When LaScTa2O8 (space group P2) is calculated with MS1, the volume is 13.0 Å3/atom. When LaCu2F6 (lanthanum copper fluoride) (space group No. 12) is calculated with PET-OMat-S (machine-learned potential), the volume is 15.5 Å3/atom. When the Y-Pd-Al compound YPd5Al2 (space group No. 139) is calculated with r²SCAN, the volume is 15.7 Å3/atom. We ran SevenNet-0 (machine-learned potential) on LiSrP (lithium strontium phosphide) (space group No. 187) and found that its volume is 22.6 Å3/atom. When CsO2Cl (space group No. 63) is calculated with PET-OMat-S (machine-learned potential), the volume is 24.9 Å3/atom. When LiCaAs (space group Pnma) is calculated with GGA-PBEsol, the volume is 20.0 Å3/atom. We ran r2SCAN+rVV10 on NaN3 (space group R-3m) and found that its volume is 14.0 Å3/atom. When the Fe-Pt compound Fe4Pt5 (space group No. 139) is calculated with MEAM (force field), the volume is 13.7 Å3/atom.